Computed values

crystal  space group  case  theory  result  expt.
Os3Ir2Cu3  P-6m2, hexagonal  -  r²SCAN  net magnetic moment 0.00 μB/atom  -
CsKNaSb  F-43m, cubic  -  HSEsol  calculated band gap 1.54 eV  -
TlScS2  R3m  -  HSE06  net magnetic moment 0.00 μB/atom  -
AcNiSn  Pnma  no spin  r²SCAN  bulk modulus 64 GPa  -
FeCrO3  R-3  transition: Curie  r²SCAN+rVV10 fit to orders  Curie-Weiss temperature by the fit to orders -944 K; magnon bandwidth by the fit to orders 149 meV; spin-wave stiffness by the fit to orders 475 meV Å²  -
YMoIBr5  F222, orthorhombic  -  HSE06  calculated least direct gap 3.32 eV  -
rubidium metavanadate  Pbcm, orthorhombic  -  r²SCAN+rVV10  bulk modulus 34 GPa  bulk modulus 42.9 GPa (single crystal, linear P-V fit, diamond-anvil single-crystal XRD)
Si  Ia-3  -  r²SCAN  formation energy 0.19 eV/atom  -
LiNi3H4  Pm-3m, cubic  -  r²SCAN  density 6.29 g/cm³; energy above competing phases 44 meV/atom; cohesive energy 3.25 eV/atom; states at Fermi level 0.37 per eV per atom  -
molybdenum tribromide  P6_3/mcm, hexagonal  -  r²SCAN+U  largest atomic moment 2.27 μB; magnetisation 0.00 T; lead of parallel spins over the best other order -110 meV per magnetic atom  -
Li2RhGe  F-43m, cubic  -  PBE  formation energy -0.51 eV/atom  -
AlSeCl  Pnnm  gap: G0W0, wavelength: 589, thickness: 500  G0W0 from r²SCAN  calculated band gap by G0W0 to which the spectrum is moved 5.81 eV  -